one Cd atom on free-standing monolayer h-BN with a four-atom hole (one N and its three neighbours) whose 6 rim atoms each carry one H, where it lands, in a periodic sheet of 74 atoms
functional: HSE06+rVV10 on r²SCAN+rVV10 geometries
highest filled level relative to the vacuum (on the atom's side): -6.08 eV
lowest empty level relative to the vacuum (on the atom's side): -1.49 eV